Calculated properties

With DD-RSH-CAM, we obtain for Ni replacing C in 4H-silicon carbide (Wyckoff 2a site, 4-fold coordinated by Si, mean neighbour distance 1.89 Å) (remark: this method missed its lab check on levels) a zero-phonon line (ZPL) for hole capture at q = +1 of 1.72 eV, a d_FC (hole capture, initial charge state +1) of 0.66 eV, an avg. phonon energy (h⁺ capture at q = +1) of 56 meV, a classical barrier for nonradiative hole capture in charge state +1 of 0.43 eV, a peak photon energy emitted if hole capture by the +1 charge state is radiative of 1.06 eV and an emission bandwidth at 300 K for hole capture by a center of charge +1 of 0.51 eV.
With r²SCAN molecular dynamics, we obtain for a knocked-on silicon atom in cubic silicon [Fd-3m, no. 227] (PKA coordinated by 4 Si, 144-atom supercell, 0 K, recoil direction [1 -0.62 0.12], 43° from the direction to a bonded neighbor, impact parameter 1.0 Å with the Si atom 3.7 Å ahead) a max. PKA displacement (E_PKA = 17.2 eV) of 4.88 angstrom.
With r²SCAN ΔSCF on r²SCAN+rVV10 geometries, we obtain for a C atom (bonded to H and 2 N) of intact adsorbed imidazole on hydroxylated monoclinic HfO2(-111) surface (2.3 terminal OH/nm², 2.3 bridging OH/nm²) (coverage 0.76 × 10¹⁴ cm⁻²) (remark: not checked against measurements) a core-level C 1s binding-energy shift (relative to C bonded to H and 2 N in gaseous imidazole) of 0.34 eV, an initial-state part of the C 1s shift (relative to C bonded to H and 2 N in gaseous imidazole) of 1.68 eV and a final-state (screening) part of the C 1s shift (relative to C bonded to H and 2 N in gaseous imidazole) of -1.34 eV.
Calculations on Fe on Zn's site in ZnInGaO4 [R3m] (ordered model, charge +2, 4 unpaired electrons, no free-carrier scattering, averaged over directions) with PBEsol (partly with r²SCAN force constants) + T-matrix and Boltzmann transport (remark: the same calculation in r2SCAN missed its lab check on dopants that give free carriers; the defect's scattering is probably a little low; leaves out scattering by the defect's spin or reorientation; the real, disordered material conducts heat much less well) yield a threshold defect concentration (10% decrease in lattice thermal conductivity κ_lat, 300 K) of 4.2e+19 per cm³ and a threshold defect concentration (50% decrease in lattice thermal conductivity κ_lat, 300 K) of 9.2e+20 per cm³.